DFT results

1. amorphous SiO2 surface bearing 4.1 OH groups per nm², reaction O-H* + AlMe2(OiPr) → O-AlMe(OiPr)* + CH4 (AlMe2(OiPr) = isopropoxodimethylaluminium) at a full inhibitor layer of bis(dimethylamino)dimethylsilane (bound by SiMe2(NMe2)2 + H* → SiC4H12N* + C2H7N; 2.1 per nm²), 1.45 nm² cell, gas at 10 Pa: transition-state theory on rev-vdW-DF2//r2SCAN+rVV10 (remark: not checked against measurements; one patch of a glass that a learned potential made; the slab has a lower form; with estimated vibrations) log10 of the net rate per site in s⁻¹, ignoring competing reactions (150 °C) -4.6, log10 of the net rate per site in s⁻¹, ignoring competing reactions (250 °C) -4.2, log10 of the net rate per site in s⁻¹, ignoring competing reactions (350 °C) -3.9
2. gas-phase reaction RuO4 + Si(NH2)4 → RuO3(NHSi(NH2)3)(OH), second reactant: a molecular model of an amino group; surface modeled: silicon nitride: r2SCAN-D4//ωB97X-D3(BJ) (remark: not checked against measurements; a species has a lower, rearranged form) reaction enthalpy at 298 K 72.2 kJ/mol
3. MgO [Fm-3m], Tc on Mg's site, in its lowest form at each charge: HSE06 (remark: the supercell may bias an open shell's anisotropy; not checked against measurements) change in formation energy at a hydrostatic volume change of -1.5% (charge +1, Fermi level at the valence band top) 47 meV, change in formation energy at a hydrostatic volume change of +1.5% (charge +1, Fermi level at the valence band top) -42 meV, change in formation energy at -2% biaxial strain in the (001) plane in the most favourable orientation (charge +1, Fermi level at the valence band top) 136 meV, change in formation energy at +2% biaxial strain in the (001) plane in the most favourable orientation (charge +1, Fermi level at the valence band top) -69 meV, change in formation energy at -1% strain under uniaxial stress along [110] in the most favourable orientation (charge +1, Fermi level at the valence band top) 48 meV, change in formation energy at +1% strain under uniaxial stress along [110] in the most favourable orientation (charge +1, Fermi level at the valence band top) 17 meV
4. InAs (F-43m) with Bi replacing 1.56% of the As atoms (2.8×10²⁰ cm⁻³), periodic array of neutral dopants, at the undoped r2SCAN+rVV10 lattice, no spin-orbit coupling: LAK on r2SCAN geometries (remark: the same calculation in HSE06 missed its lab check) computed change in the band gap on doping (between the host-like band edges) -0.040 eV
5. CuAl2 [I4/mcm], sulfur incorporated on the copper sublattice: r2SCAN + defect scattering theory (remark: not checked against measurements) residual resistivity in the dilute limit (averaged over directions) 11.5 μΩ cm per at.%, residual resistivity in the dilute limit (along a) 12.7 μΩ cm per at.%, residual resistivity in the dilute limit (along c) 9.10 μΩ cm per at.%
6. zinc-blende SiGe [F-43m], C on Si's site next to a vacancy of Si, an ordered alloy, net spin 1 μB at charge +1 and 0 μB at charge 0: DD-r2SCAN (remark: the same atoms are lower as another defect; the spin is unsure; may be a broken-symmetry spin state; such values missed their lab check) vertical emission energy if radiative (electron capture at charge +1) 0.96 eV, vertical photoionization energy (electron release from charge 0) 1.09 eV, vertical photoionization energy (hole release from charge +1) 0.14 eV
7. wurtzite-type ZnO with calcium substituted on 50% of the cation sites, stress-free, one quasi-random Zn24Ca24O48 cell, lowest unconstrained path found for polarization reversal in 48 formula units: HSE06 on r2SCAN+rVV10 geometries (remark: not checked against measurements) switching barrier 15.9 meV per formula unit
8. amorphous In-Ga-O with In:Ga = 1:2, O atom (neighbours Ga at 1.89 Å (which has 3 O), In at 2.12 Å (5 O), In at 2.31 Å (5 O), In at 2.38 Å (6 O); 3.38 Å from the defect) at an O vacancy (charge +1; the missing O was bonded to 3 Ga; nearest metals Ga at 1.8 Å, Ga at 2.0 Å, Ga at 2.2 Å, In at 3.3 Å and Ga at 3.4 Å): LAK on r2SCAN geometries (remark: not checked against measurements; a learned potential made the glass; this form is never the stable one in HSE06) isotropic ¹⁷O hyperfine coupling -56.2 MHz, principal ¹⁷O hyperfine value (smallest in size) -41.9 MHz, principal ¹⁷O hyperfine value (middle in size) -42.4 MHz, principal ¹⁷O hyperfine value (largest in size) -84.4 MHz
9. amorphous HfO2 surface bearing 6.7 OH groups per nm², tetrakis(tert-butoxo)hafnium adsorbed, 2.39 nm² cell: transition-state theory on ωB97M-V//r2SCAN+rVV10 (remark: not checked against measurements; one patch of a glass that a learned potential made) Arrhenius activation energy of molecular desorption (250 °C) 2.59 eV, log10 of the rate constant of molecular desorption in s⁻¹ (150 °C) -5.5, log10 of the rate constant of molecular desorption in s⁻¹ (250 °C) 0.4, log10 of the rate constant of molecular desorption in s⁻¹ (350 °C) 4.4, log10 of the rate constant of molecular desorption in s⁻¹ (450 °C) 7.3
10. Ga/V co-substituted ZrO2 (monoclinic, P21/c) with cation fractions of 6.25% and 6.25%, respectively, stress-free, one quasi-random Zr28Ga2V2O64 cell: HSE06 (remark: not checked against measurements) mean optical permittivity 4.59
11. V_O defect in the interface region of a-Al2O3 on a-InGa3Zn2O8, 0.8 Å into the amorphous InGa3Zn2O8 from interface 2, total charge 0, reaction: the O vacancy + H2 → 2 H on its cations: r2SCAN (remark: one path at one site in one model; only H's modes are counted; not checked against measurements) zero-point correction to the forward barrier (with hydrogen) -0.064 eV, zero-point correction to the forward barrier (with deuterium) -0.045 eV, zero-point correction to the reverse barrier (with hydrogen) -0.039 eV, zero-point correction to the reverse barrier (with deuterium) -0.027 eV, zero-point correction to the reaction energy (with hydrogen) -0.026 eV, zero-point correction to the reaction energy (with deuterium) -0.018 eV
12. gas-phase reaction TaI4 → TaI3 + I: a collision-limit estimate on r2SCAN-D4//PBE0-D3(BJ) (remark: not checked against measurements) log10 of an upper bound on the high-pressure rate constant in s⁻¹ (200 °C) -15.7, log10 of an upper bound on the high-pressure rate constant in s⁻¹ (300 °C) -9.9, log10 of an upper bound on the high-pressure rate constant in s⁻¹ (400 °C) -5.8
13. SiO2/Si3N4, N vacancy (charge +1; 4.6 Å into the amorphous Si3N4 from the interface; nearest its centre are Si at 1.3 Å, Si at 1.6 Å and N at 2.4 Å) in a stack: PBEsol on HSE06 geometries (remark: atoms' shifts narrowly missed their lab check; one small model of the interface) initial-state Si 2p binding-energy shift caused by the defect (one atom 3.1 Å from the defect's centre) 0.03 eV, initial-state N 1s binding-energy shift caused by the defect (one atom 3.2 Å from the defect's centre) 0.53 eV, initial-state Si 2p binding-energy shift caused by the defect (mean over 2 atoms 3.3 Å from the defect's centre, the lower in value of 2 sorts there) 0.18 eV, initial-state Si 2p binding-energy shift caused by the defect (one atom 3.3 Å from the defect's centre, the higher in value of 2 sorts there) 0.34 eV
14. wurtzite-type AlN with indium substituted on 41.7% of the cation sites, stress-free, one quasi-random Al28In20N48 cell: HSE06 (remark: the same calculation in r2SCAN+rVV10 missed its lab check) optical permittivity perpendicular to c 4.98, optical permittivity along c 5.19
15. gas-phase dissociative ionization e⁻ + TeH(SiMe3) → TeH + SiMe3⁺ + 2 e⁻: CCSD(T)//ωB97X-D3(BJ) (remark: not checked against measurements) thermochemical threshold energy at 0 K 9.14 eV
16. C2/m β-Ga2O3 with 2.78% F-for-O substitution (1.6×10²¹ dopants per cm³), periodic array of neutral dopants, site beside 3 Ga (1 of them tetrahedral), at the undoped r2SCAN lattice, second-lowest competing form, moved to the site beside 3 Ga (2 of them tetrahedral), site symmetry m: r2SCAN (remark: not checked against measurements) energy relative to the preferred form with site symmetry m 0.39 eV, mean nearest-neighbor distance of F 2.034 Å, shortest nearest-neighbor distance of F 1.958 Å, longest nearest-neighbor distance of F 2.187 Å, displacement of F from the lattice site 0.11 Å